{"formula": "ruthenium (10-10) surface, bare before adsorption, with 13.1 × 10¹⁴ N atoms/cm² adsorbed", "case": "in-plane supercell area: 0.92 nm2", "xc": "rev-vdW-DF2//r2SCAN+rVV10", "remark": "a rebuilt layer, which a real surface needn't reach; r2SCAN+rVV10 missed its lab check on level shifts; r2SCAN+rVV10's magnetism here may be an artefact", "work function [eV]": 5.14, "work function change relative to the unmodified surface [eV]": 0.12}
{"formula": "H2* → 2 H* on Rh(111) with 2.5 nm⁻² of preadsorbed MeCp", "case": "periodic surface cell of 1.57 square nanometres", "xc": "RPBE//rev-vdW-DF2", "remark": "any barrier to entering the layer is left out; no saddle, as the path falls straight to the products", "maximum energy along the proposed reaction path, relative to the gas-phase reactant [eV]": 0.36}
{"formula": "initially clean Si(111)-(2×2) adatom–rest-atom surface after adsorption of 7.8 F atoms per nm²", "case": "reaction HF(g) → F(surface) + 1/2 H2(g), in-plane supercell area: 1.53 nm2", "xc": "rev-vdW-DF2//r2SCAN+rVV10", "remark": "r2SCAN+rVV10 missed its lab check on metals; a rebuilt layer, which a real surface needn't reach", "mean reaction energy between zero coverage and this coverage [eV]": -1.76}
{"formula": "reaction Zr(cyclo[CCHCHCHCH])Cl3* → ZrCl3* + cyclo[CCHCHCHCH]* on Si-terminated ZrSi2(021) (axes c < a < b)", "xc": "harmonic transition-state theory on r2SCAN+rVV10//rev-vdW-DF2", "remark": "the same calculation in rev-vdW-DF2 missed its lab check on barriers; close to its periodic image, so may depend on the cell's size; DFT didn't follow the whole path", "200 °C forward rate constant, log10(k/s⁻¹)": 0.9, "300 °C forward rate constant, log10(k/s⁻¹)": 2.9, "400 °C forward rate constant, log10(k/s⁻¹)": 4.2, "log10(k_rev/s⁻¹) at 300 °C, per site at unit coverages": 2.3}
{"formula": "a-InGaO (In:Ga = 3:1)", "case": "metal with a share of the trapped electrons at interstitial H (charge -1; with two electrons trapped on metals)", "xc": "r2SCAN ΔSCF", "remark": "not checked against measurements; a learned potential made the glass; without the cell's charged background, about 0.2 eV higher per unit of positive charge; some sites may ionize in a larger cell; some sites aren't minima in HSE06; some sites include a lasting rearrangement of the glass; most sites are probably less stable than at charge +1", "Ga 2p XPS binding-energy shift from the element's average in the defect-free film (mean over 8 Ga-occupied sites) [eV]": -0.43, "Ga 2p binding energy minus its mean value in the defect-free film (minimum over 8 Ga sites) [eV]": -0.79, "maximum ΔEB(Ga 2p) over 8 Ga-occupied sites, referenced to the mean for Ga in the defect-free film [eV]": -0.13}
{"formula": "amorphous SiO2 surface at a coverage of 4.1 OH per nm²", "case": "O atom (bonded to C and Hf; one of 4 alike) of intact adsorbed Hf(OEt)4, surface coverage 0.34 nm⁻²", "xc": "HSE06 ΔSCF on r2SCAN+rVV10 geometries", "remark": "not checked against measurements; one small patch, and a learned potential made the glass; the surface is metastable, as it has a lower form; at best metastable, as a reacted form is lower", "core-level O 1s binding-energy shift (relative to O bonded to C and Hf in gaseous Hf(OEt)4, a mean over 4 such atoms) [eV]": 0.11}
{"formula": "HfZrO4", "sg": "Pc", "case": "La on Hf's site next to W on Hf's site, polar orthorhombic phase, Hf and Zr in alternate (001) planes, charge -2, spin 3/2, about C1 symmetry, nucleus: Zr with 7 O at 2.08 to 2.22 Å, 3.43 Å from the atom with the most spin", "xc": "DD-PBE0 on HSE06 geometries", "remark": "not checked against measurements; the sign means little, as η is near 1", "quadrupole interaction constant eQV_zz/h for zirconium-91 [MHz]": -19.0}
{"formula": "SiH4(ads) → SiH3(ads) + H(ads) on MoSi2(112) (tetragonal, Si termination, Cl precoverage 4.8 nm⁻²)", "case": "periodic surface cell of 1.24 square nanometres", "xc": "RPBE//rev-vdW-DF2", "remark": "the saddle has no imaginary mode on a rigid slab", "coverage-induced shift of the transition-state energy from its clean-surface value, both relative to the gas phase [eV]": 0.21}
{"formula": "reaction Ni(acac)2* → Ni(acac)* + acac* on Ni/Si-terminated NiSi(111) precovered with 3.9 I per nm²", "case": "1.54 nm² cell, acac: acetylacetonate", "xc": "RPBE//rev-vdW-DF2", "remark": "no saddle, and the path may rise further; DFT didn't follow the whole path; the reactant is unbound in this method, so this means little", "barrier along the proposed path, relative to the adsorbed reactant [eV]": 0.16}
{"formula": "amorphous 4:1:1 indium-gallium-zinc oxide", "case": "O atom (bonded to 2 In and 1 Zn; 1.89 Å from the defect) at interstitial H (charge -1; as a hydroxyl; nearest metals In at 2.5 Å, In at 2.5 Å, Zn at 2.5 Å, In at 2.8 Å and In at 3.0 Å)", "xc": "r²SCAN", "remark": "such values missed their lab check; a learned potential made the glass; metals trap two of the electrons, and in HSE06 such forms are almost never as stable as charge +1; includes a lasting rearrangement of the glass", "¹⁷O C_Q [MHz]": 3.59, "EFG asymmetry parameter η": 0.26}
{"formula": "h-boron nitride", "case": "Be–C defect pair (BeB–CN), at the measured lattice, charge 0, spin 1, about C2v symmetry, nucleus: C with 2 B at 1.50 Å and 1 Be at 1.76 Å, part of the defect and with the most spin", "xc": "HSE", "remark": "the ground state is unsure", "isotropic HFCC for ¹³C [MHz]": 33.0, "anisotropic ¹³C HFC A_aniso (A∥ = A_iso + 2A_aniso) [MHz]": -33.3, "local spin population from Voronoi analysis [electrons]": 1.258, "s-orbital spin population in the atom's PAW sphere [electrons]": 0.034, "l = 1 component of the spin population in the atom's PAW sphere [electrons]": 0.718}
{"formula": "rutile stannic oxide", "case": "Hg on the Sn site (HgSn), charge -1, spin 1/2, about C2h symmetry, nucleus: O with 2 Sn at 2.03 Å and 1 Hg at 2.18 Å, 2.18 Å from the atom with the most spin, mean of 2 alike", "xc": "HSE", "l = 1 component of the spin population in the atom's PAW sphere [electrons]": 0.151}
{"formula": "α-AlF3(01-12) decorated with a single added AlF3 unit", "case": "ligand transfer F* + B(CH3)3 → CH3* + BF(CH3)2, which hands CH3 to the added Al atom (originally bonded to 5 F), in-plane supercell area: 1.92 nm2", "xc": "ωB97M-V//r2SCAN+rVV10", "remark": "not checked against measurements", "adsorption energy of the unreacted molecule (negative = exothermic) [eV]": -0.70, "reaction energy to the adsorbed products, referenced to the separated reactants, excluding desorption [eV]": -0.10, "reaction energy from the separated reactants to the separated products, in the surface's lowest form found [eV]": 0.17}
{"formula": "a-InZnO (In:Zn = 1:2)", "case": "Zn atom (bonded to 3 O; to 4 O without the defect; 3.49 Å from the defect) at interstitial H (charge -1; as a hydroxyl; nearest metals Zn at 2.4 Å, Zn at 2.5 Å, Zn at 2.5 Å, Zn at 2.5 Å and In at 3.1 Å)", "xc": "HSE06 on r2SCAN geometries", "remark": "such values missed their lab check; a learned potential made the glass; it may ionize in a larger cell; metals trap two of the electrons, and in HSE06 such forms are almost never as stable as charge +1; includes a lasting rearrangement of the glass", "⁶⁷Zn quadrupole coupling constant (C_Q) [MHz]": -20.3}
{"formula": "gaseous NEtMe", "case": "name: ethylmethylaminyl radical", "xc": "G0W0@ωB97X-D3(BJ)//ωB97X-D3(BJ)", "remark": "not checked against measurements", "ionization energy of occupied level 7, counted from the highest, degenerate levels grouped [eV]": 14.9, "ionization energy of occupied level 8, counted from the highest, degenerate levels grouped [eV]": 15.4, "ionization energy of occupied level 9, counted from the highest, degenerate levels grouped [eV]": 15.8, "ionization energy of occupied level 10, counted from the highest, degenerate levels grouped [eV]": 16.0, "ionization energy of occupied level 11, counted from the highest, degenerate levels grouped [eV]": 16.6, "ionization energy of occupied level 12, counted from the highest, degenerate levels grouped [eV]": 19.2}
{"formula": "hydroxyl-covered α-Al2O3(0001) surface bearing 15.3 bridging OH groups nm⁻²", "case": "reaction O-H* + VO(OiPr)3 → O-VO(OiPr)2* + iPrOH (first ligand exchange), 1.37 nm² simulation cell", "xc": "r2SCAN+rVV10", "remark": "not checked against measurements", "precursor-state adsorption energy before reaction (negative = bound) [eV]": -1.52, "reaction energy from separated reactants to separated products [eV]": -0.59, "best-site reaction energy including product desorption, from separated reactants to separated products (best of the sites found) [eV]": -0.74, "reaction energy to the adsorbed product state, referenced to the separated reactants, before desorption [eV]": -0.93, "ΔE_des of the gaseous product [eV]": 0.34}